DFT results

formula & symmetry & method & volume [Å³ per atom] \\
\hline
ReRuAlSi2 & I4mm & PBEsol & 13.1 \\
Zr$_2$Mn$_3$Ge & R-3m & r2SCAN & 16.5 \\
TmRh2Si & Cmcm & r2SCAN & 17.2 \\
Hf$_4$Ru$_5$Si & R-3m & r2SCAN & 16.0 \\